At the r2SCAN level, hexagonal Mn3Fe3BAs2 (P-62m, no. 189) shows a largest atomic moment of 3.07 μB, a magnetisation of 1.63 T, a size of the spin polarisation at Fermi level of 1 % and a lead of parallel spins over the best other order of 29 meV per magnetic atom.